{"formula": "Rh", "sg": "Fm-3m, cubic", "case": "random distribution of Nb on the Rh sublattice, N_defects/N_sites = 12.0/100, static ions, directional average", "xc": "r2SCAN + Kubo-Greenwood on PBEsol geometries", "residual resistivity ρ_0 [micro-ohm cm]": 33.4, "ρ_res/c (c = defect concentration) [μΩ cm per % of sites]": 2.8}
{"formula": "AlCo", "sg": "Pm-3m, cubic", "case": "randomly distributed O interstitials, concentration of 11.8 per 100 lattice sites, magnetic moments initialized parallel, no lattice vibrations, isotropic average, spin-up and spin-down channels conducting in parallel", "xc": "LDA + Kubo-Greenwood on PBEsol geometries", "remark": "not checked against measurements; spin mixing could raise it; the interstitials may not be on their most stable site; another site could change it twofold or more; not fully relaxed", "residual resistivity ρ_0 [micro-ohm cm]": 207, "ρ_res/c (c = defect concentration) [μΩ cm per % of sites]": 18}